DFT results

rev-vdW-DF2//r2SCAN+rVV10 predicts that the etch step (*O)3SiF + H2O(g) → (*O)2SiF(OH) + *OH (H2O breaking the Si-O back bond) on a-SiO2 (1.4 free OH nm⁻²) (Si site, starting coordination 1 F (1.58 Å) + 3 O (1.63, 1.63, 1.65 Å), rupture of the 1.65 Å bond, lateral cell area 1.45 nm²) (remark: r2SCAN+rVV10 missed its lab check on barriers; a higher saddle may lie on the way; one patch of a glass that a learned potential made; one site of one small amorphous model; the barrier may be largely the molecule's release from another site; the surface is metastable, as it has a lower form) has an E_act (adsorbed reactants → TS) of 1.30 eV, a saddle-point energy relative to the separated-reactant asymptote of 0.52 eV and a back-reaction barrier of 2.11 eV.
HSE06-D3(BJ)//r2SCAN+rVV10 with a ωB97M-V cluster correction predicts that the etch step (*Ge)GeCl3 + H(g) → *Ge• + GeHCl3(g) (H• breaking the last Ge-Ge back bond) on (111) surface of germanium with one H atop every top-layer Ge atom (lateral cell area of 1.25 nm²) (remark: r2SCAN+rVV10 missed its lab check on barriers; its electronic state is in doubt; semilocal DFT tends to lower or remove radicals' barriers) has an E(TS) − E(adsorbed state) of 0.53 eV and a saddle-point energy relative to the separated reactants of 0.57 eV.
r2SCAN+rVV10 predicts that the reaction GeH4(g) → GeH3* + H* (dissociative adsorption) at two top atoms that face each other across a trough (bare Si and bare Si) on H-covered Si(110) surface, apart from the reacting sites (1.25 nm² slab cell) (remark: this method missed its lab check on barriers; a barrierless path may exist; the saddle may be that of another motion) has a barrier height referenced to the adsorbed state of 0.02 eV, a ΔE_TS with reactants at infinite separation as reference of -0.08 eV, a reverse barrier height E_b,rev of 2.41 eV and an overall energy barrier (largest rise from any state to a later one) of 0.02 eV.
r2SCAN+rVV10 predicts that the reaction P=O + H2 → P(H)-OH of one molecule with one P=O bond in amorphous phosphosilicate with a 1:8 phosphorus-to-silicon atom ratio (represented by Si32P4O74) (at the bond giving the lowest saddle point located) (remark: barely checked against measurements; the glass is a bond-switching model; probably about 0.2 eV too low, to judge by coupled cluster on molecules) has an activation energy relative to the molecule's lowest-energy state next to the bond of 1.66 eV.
r2SCAN+rVV10 predicts that the reaction WF5* → WF4* + F* (further dissociation; following WF6 → WF5* + F*; the grafted W is bonded to three Rh of the surface) on Rh(111) clean surface (0.99 nm² slab cell) (remark: not checked against measurements; r2SCAN+rVV10's magnetism here may be an artefact) has a barrier height of 0.41 eV and a reverse barrier height E_b,rev of 0.33 eV.
RPBE//r2SCAN+rVV10 gives the reaction C3H8(g) → CH(CH3)2* + H* (dissociative adsorption; CH(CH3)2 goes to the In atom and H to the N atom) at two bonded surface atoms (bare In and bare N) on clean InN(11-20) (1.40 nm² cell) (remark: r2SCAN+rVV10 missed its lab check on barriers; the saddle covers only part of the step) a barrier height referenced to the adsorbed state of 1.47 eV and a ΔE_TS with reactants at infinite separation as reference of 1.71 eV.
HSE06-D3(BJ)//r2SCAN+rVV10 with a ωB97M-V cluster correction predicts that the etch step (*N)2(*NH)SiH + HF(g) → (*N)2SiHF···*NH2 (HF adding across the Si-N back bond (to *NH)) on β-Si3N4(0001) with 6.0 NH2 and 6.0 NH per nm² (1.50 nm² cell) (remark: r2SCAN+rVV10 missed its lab check on barriers; a higher saddle may lie on the way) has an E_act (adsorbed reactants → TS) of 1.22 eV.
r2SCAN+rVV10 gives the reaction SiH3CH3(g) → SiH3* + CH3* (dissociative adsorption; SiH3 goes to the Sn atom and CH3 to the Ge atom) at neighbouring atoms of two dimers in one row (bare Ge and bare Sn) on otherwise hydrogen-covered germanium (001)-(2×1) surface (2.56 nm² slab cell) (remark: this method missed its lab check on barriers) a barrier height referenced to the adsorbed state of 1.34 eV, a ΔE_TS with reactants at infinite separation as reference of 0.80 eV, a reverse barrier height E_b,rev of 2.29 eV and an overall energy barrier (largest rise from any state to a later one) of 1.34 eV.
rev-vdW-DF2//r2SCAN+rVV10 predicts that the reaction SbH* → Sb* + H* (decomposition of an adsorbed fragment; the group's H moves to a surface Si atom that is two bonds from its site) bridging the two atoms of one dimer (Si and Si) on otherwise clean Si0.5Ge0.5(001)-2×1, strained to the lattice of Si (−2.0%) (2.36 nm² cell) (remark: r2SCAN+rVV10 missed its lab check on barriers; one random arrangement of the alloy) has a barrier height of 0.31 eV and a reverse barrier height E_b,rev of 0.49 eV.
RPBE//r2SCAN+rVV10 gives the reaction 2 N (adatoms) → N2(g) (desorption of a group V dimer) at two adatoms in neighbouring hollows (bare N and bare N) on clean GaN(0001) with N adatoms, strained by −1.5% in its plane (not counting the cost of moving one adatom there from the 2×2 pattern, 1.02 nm² cell) (remark: not checked against measurements; a spin crossing wasn't calculated; a structure isn't fully relaxed; its electronic state is in doubt; the forward barrier counts from a state in which a bond has already changed; the path was followed in a higher electronic state) an activation barrier from an intermediate of 2.84 eV.
PBE0-D3(BJ) on r2SCAN+rVV10 geometries gives the reaction Si-O + HBr → Si-Br + H-O of one molecule with one Si-O bond in amorphous silicon oxycarbide with 9% C and no H (modelled as Si42C10O64) (at the bond with the lowest transition state found) (remark: barely checked against measurements; the glass is a bond-switching model; probably about 0.2 eV too low, to judge by coupled cluster on molecules) an activation energy relative to the molecule's lowest-energy state next to the bond of 0.52 eV.
r2SCAN+rVV10 gives the reaction O-H* + SiBr4 → O-SiBr3* + HBr (first ligand exchange) on hydroxylated α-Al2O3(0001), with 15.3 bridging OH per nm² (periodic cell with a 1.37 nm² cross section) (remark: this method missed its lab check on barriers) an E_act (adsorbed reactants → TS) of 1.01 eV, a saddle-point energy relative to the reactant asymptote of 0.49 eV and an overall ΔE‡ including the desorption step (greatest rise from any state to any that follows it) of 1.01 eV.